## HN(CH3)2 adsorbed on the Cu(111) surface
rev-vdW-DF2 results
remark: this method missed its lab check
binding energy to the surface (negative if bound): -0.87 eV
ΔE_form with CH4, NH3 and H2 gases as the energy reference: 1.02 eV

## InGaZnO4 with an amorphous structure, Zn atom (bonded to 5 O; 3.35 Å from the defect) at interstitial H (charge -1; as a hydroxyl; nearest metals Ga at 2.5 Å, Ga at 2.5 Å, Ga at 2.8 Å, Ga at 2.9 Å and In at 3.0 Å)
HSE06 on r2SCAN geometries results
remark: such values missed their lab check; a learned potential made the glass; metals trap two of the electrons, and in HSE06 such forms are almost never as stable as charge +1; includes a lasting rearrangement of the glass
⁶⁷Zn NMR quadrupolar coupling parameter C_Q: -12.7 MHz

## Lu-doped wurtzite Al0.83Sc0.17N with Lu on 4.17% of cation sites, stress-free, one quasi-random Al38Sc8Lu2N48 cell, single domain
r2SCAN results
remark: not checked against measurements
C11: 335 GPa
C12: 141 GPa
C13: 124 GPa
C33: 275 GPa
C44: 104 GPa

## gas-phase reaction TaCp(CO)4 → TaCp(CO)3 + CO
a collision-limit estimate on ωB97M(2)//PBE0-D3(BJ) with Lindemann falloff results
remark: not checked against measurements; a ground state's spin is unsure; the products need a change of spin
log10(k_max / s⁻¹) at 300 °C in 100 Pa N2, with k_max an upper bound on the rate constant: -0.6

## the reaction SiCl2N(CH3)2* → SiClN(CH3)2* + Cl* on Si-terminated Mo3Si(110)
r2SCAN+rVV10//rev-vdW-DF2 results
remark: the same calculation in rev-vdW-DF2 missed its lab check
energy barrier for the surface reaction from the adsorbed initial state: 0.49 eV

## amorphous SiOCN with 11% H (modelled as Si40O40N18C10H14), reaction Si-O + HF → Si-F + H-O of one molecule with one Si-O bond, at one 1.63 Å bond picked as typical, with the attacked Si bonded to 2 O, 1 N and 1 C, and the leaving O to 2 Si at an angle of 126° to the bond
PBE0-D3(BJ) on r2SCAN+rVV10 geometries results
remark: the glass is a bond-switching model
computed E_LUMO − E_HOMO at Γ for the starting cell without the molecule: 6.46 eV
computed reactant-state energy gap of the cell at the Gamma point (molecule alongside): 6.53 eV

## non-crystalline In–Ga–Zn oxide with [In]:[Ga]:[Zn] = 2:2:1, Ga atom (bonded to 5 O; 2.97 Å from the defect) at interstitial H (charge -1; as H on metal; nearest metals In at 2.0 Å, Ga at 2.1 Å, In at 2.2 Å, Ga at 2.6 Å and Ga at 3.0 Å)
r2SCAN results
remark: not checked against measurements; a learned potential made the glass; usually not the lowest form at this charge; without the cell's charged background, about 0.2 eV higher per unit of positive charge; with the core hole its sign may differ
Ga 1s binding energy shift without final-state effects, relative to the Ga average in the defect-free film: 0.19 eV
initial-state ΔBE(Ga 1s) vs. the same atom without the defect: -0.07 eV

## aqueous reaction HF + H6O10Si6 (SMILES O[Si]12O[SiH]3O[SiH]4O[SiH](O3)O[SiH](O[SiH](O4)O1)O2) → H7FO10Si6 (SMILES O[SiH]1O[SiH]2O[SiH](O1)O[SiH]1O[SiH](O2)O[Si](O)(F)O1), undissociated molecules at 1 mol/L in pure water, no explicit solvent
LC-ωPBE-D3(BJ)/SMD//B3LYP-D4 results
remark: checked against only a few measurements; the continuum hydrates HF too weakly
Gibbs free energy change for the reaction at 25 °C: -8.9 kJ/mol

## gaseous MoCp(OH)2, name: (cyclopentadienyl)dihydroxomolybdenum
ωB97M-V//ωB97X-D3(BJ) results
remark: a ground state's spin is unsure
positive-ion energy change on relaxing from the neutral's geometry: -0.34 eV
anion relaxation energy (E_relaxed − E_neutral geometry): -0.67 eV

## the aqueous cleavage of the Ga-O bond of [Ga(OH)3-OSi(OH)3]⁻ (a cluster model of a silicate of Ga) by HCl, 3 further explicit waters, etchant at 1 mol/L, its parts already together, a path on which the metal first binds the new group
PBE0-D3(BJ)/SMD//B3LYP-D4 results
remark: this method missed its lab check; the vibrations don't confirm a saddle; includes the metal's uptake of water; the metal may hold too few waters; forms with a further bridge, which can be much lower, were left out
activation free energy from the separated reactants to the first transition state (Ga–Cl bond formation) at 25 °C: -19.9 kJ/mol

## surface reaction H2O(ads) + O(ads) → 2 OH(ads) on Al-terminated RuAl(100)
optB88-vdW//rev-vdW-DF2 results
remark: the same calculation in rev-vdW-DF2 missed its lab check; no saddle, as the path falls straight to the products; the top lies below the separated reactants or products
activation energy along the proposed path, from separately adsorbed reactants: -0.01 eV

## gaseous Ba(iPrCp)2
PBE0-D3(BJ) results
dipole moment: 4.06 D
HOMO eigenvalue: -5.56 eV
computed HOMO/LUMO gap, ΔEH-L: 4.69 eV
E_ZPVE: 877.4 kJ/mol
S°_298: 591 J/(mol K)
harmonic wavenumber of the most intense infrared absorption: 761 cm-1